Calculated properties

Calculations on the neutral point defect V_C (next to 6 Ti) in TiTaAlC [P-3m1] (32-atom host supercell) with PBEsol yield a mean outward shift of the defect site's first shell of neighbours of 0.069 Å and a largest shift of a host atom of 0.069 Å.
With PBEsol, we obtain for the neutral point defect V_W in alpha-tungsten (32-atom host supercell) a mean outward shift of the defect site's first shell of neighbours of -0.025 Å and a largest shift of a host atom of 0.025 Å.
With PBE, we obtain for the neutral point defect Pt_P in BaPtP [P2_13] (24-atom host supercell) a mean outward shift of the defect site's first shell of neighbours of 0.318 Å and a largest shift of a host atom of 0.320 Å.
Calculations on the neutral point defect V_Hf (next to 4 N) in Hf4CN2 [Cmme] (28-atom host supercell) with PBEsol yield a mean outward shift of the defect site's first shell of neighbours of 0.073 Å and a largest shift of a host atom of 0.092 Å.
With r2SCAN, we obtain for the neutral point defect V_Mg in MgSe2O5 (magnesium diselenite) [Pbcn] (32-atom host supercell) a mean outward shift of the defect site's first shell of neighbours of 0.160 Å and a largest shift of a host atom of 1.147 Å.
With r2SCAN, we obtain for the neutral point defect Si_Al in LiAlSi [P4/nmm] (24-atom host supercell) a mean outward shift of the defect site's first shell of neighbours of -0.005 Å and a largest shift of a host atom of 0.085 Å.
With PBEsol, we obtain for the neutral point defect V_Mg (site 2 of 4) in ordered MgSn0.25Ge0.25Si0.5N2 [P1] (32-atom host supercell) a mean outward shift of the defect site's first shell of neighbours of 0.090 Å and a largest shift of a host atom of 0.217 Å.
With r2SCAN+rVV10, we obtain for the neutral point defect V_Te (site 3 of 5) in ordered MoS0.75Te1.25 [Cm] (24-atom host supercell) a mean outward shift of the defect site's first shell of neighbours of -0.068 Å and a largest shift of a host atom of 0.087 Å.
Calculations on a neutral Se vacancy (site 9 of 10) in Hf2Ta2TiSe10 [P3m1] (45-atom cell) with PBE+D3(BJ) yield a mean outward shift of the defect site's first shell of neighbours of 0.371 Å and a largest shift of a host atom of 0.410 Å.
With PBE+D3(BJ), we obtain for the neutral point defect V_W in ordered W0.5Mo0.5Te2 [P2_1/m] (24-atom host supercell) a mean outward shift of the defect site's first shell of neighbours of -0.005 Å and a largest shift of a host atom of 0.441 Å.
With r2SCAN, we obtain for a neutral O vacancy (next to 1 Ge, 1 Hf and 1 Ti) in HfTiGe2O8 [Immm] (36-atom cell) a mean outward shift of the defect site's first shell of neighbours of -0.125 Å and a largest shift of a host atom of 0.631 Å.
With rVV10, we obtain for the neutral point defect V_Te (site 5 of 7) in GeBiSb3Te7 [P3m1] (36-atom host supercell) a mean outward shift of the defect site's first shell of neighbours of -0.059 Å and a largest shift of a host atom of 0.660 Å.